First-principles data

Ti4W3Ta2 (space group P-3m1) | DFT (r2SCAN) | calculated band gap: 0.00 eV